Computed values

| compound | space group | case | method | remark | E$_f$ [eV atom⁻¹] |
|---|---|---|---|---|---|
| Y4NbN5 | I4 | - | DFT-r2SCAN | - | -1.78 |
| YAgSe2 | P-421m | - | SCAN+rVV10 | doubtful: it includes the strain energy of another functional's geometry | -1.40 |
| MgCdS2 | Cm | - | mBEEF | - | -1.20 |
| orthorhombic In$_2$Pd$_6$Sc$_3$Y | Immm | - | optPBE-vdW | - | -0.82 |
| HfV2Ta6C6 | Immm | - | DFT-PBEsol | - | -0.60 |
| monoclinic HfN$_6$Sc$_5$ | C2/m | - | DFT-HSE06 | doubtful: it includes the strain energy of another functional's geometry | -2.10 |
| rhombohedral Cd$_4$NaP$_3$ | R$\bar{3}$m | - | PET-OMat-S (machine-learned potential) | - | -0.16 |
| tetragonal Ge$_4$MnNi$_4$Si$_2$ | I$\bar{4}$2m | - | r2SCAN+rVV10 | doubtful: it includes the strain energy of another functional's geometry | -0.15 |
| ZrCuGa | Pnma | - | r2SCAN+rVV10 | - | -0.52 |
| trigonal CN$_4$NbW$_4$ | P3m1 | - | r2SCAN+SOC | - | -0.34 |
| monoclinic Br$_6$MgSc$_2$ | C2/m | free-standing 2D crystal, 1L | optB88-vdW | doubtful: it includes the strain energy of another functional's geometry | -1.77 |
| orthorhombic Ag$_2$ClF$_2$ | Fddd | - | DFT (LDA) | doubtful: it includes the strain energy of another functional's geometry | -0.96 |
| monoclinic CaPb$_2$S$_2$SnTe$_2$ | P2/m | - | mBEEF | doubtful: the cell's symmetry or starting geometry may have kept it from a lower structure | -0.76 |
| orthorhombic lanthanum monogermanide | Cmcm | - | PET-OMat-S (machine-learned potential) | - | -0.86 |
| HfTe3Se | Ama2 | - | DFT-r2SCAN | - | -0.64 |
| tetragonal Pt$_2$ScSrZn | I$\bar{4}$m2 | - | r2SCAN+SOC | doubtful: it includes the strain energy of another functional's geometry | -0.94 |